| Crystal | System | Method | Remark | Fermi contact term of the C-13 hyperfine interaction on the highest-spin-density atom, charge state -1 [MHz] |
|---|---|---|---|---|
| Si vacancy near the SiO2/4H-SiC(1-100) interface | 5.6 Å into the 4H-SiC from interface 2, at a site bonded to 4 C | HSE | one site in one model; this method missed its lab check | 49.2 |